{"formula": "AuCaAs", "sg": "P6̄2m", "xc": "PBEsol+D3(BJ)", "cell volume per atom [Å3/atom]": 19}